Compound, System, Functional, Remark, "Zr 3d5/2 core ionization energy (relative to the vacuum level of the surface with no adsorbate, calibrated using one experimental peak) [eV]"
hydroxylated monoclinic ZrO2 (-111) facet with 4.5 μ-OH groups per nm², "surface Zr atom (bonded to 6 O, and to N of the adsorbate; 1.5 Å below the adsorbate-free surface's top heavy atom) beside intact adsorbed HNMe2, surface coverage 0.75 nm⁻²", r2SCAN ΔSCF on r2SCAN+rVV10 geometries, "its lab check passed, but had no case like this; its calibration, in a metal, may not carry over; less sure for a transition metal in a compound", 185.84